Calculated properties

r2SCAN molecular dynamics run on AlN(0001), with NH2 on three in four of the top Al atoms and NH3 on the rest, then modified (NH2 replaced by Cl: 1.0 per nm²), recoil ejection of Cl from the surface, one trajectory with 6.736 eV imparted along the outward normal to Cl lying 0.22 Å below the uppermost atom and held to the surface by 1 Cl-Al bond, 1.00 nm² surface cell at 0 K finished: force on Cl at 8.78 fs (positive back toward the surface) = 1.22 eV/Å, force on Cl at 17.78 fs (positive back toward the surface) = 1.07 eV/Å, force on Cl at 26.78 fs (positive back toward the surface) = 1.03 eV/Å, force on Cl at 37.28 fs (positive back toward the surface) = 1.01 eV/Å, force on Cl at 46.28 fs (positive back toward the surface) = 0.92 eV/Å, force on Cl at 58.28 fs (positive back toward the surface) = 0.78 eV/Å